Compound & Symmetry & System & Method & Remark & Calculated band gap [eV] \\
\hline
BaSb3 & P21/c & at 4 GPa & TASK & doubtful: the cell's symmetry or starting geometry may have kept it from a lower structure & 0.00 \\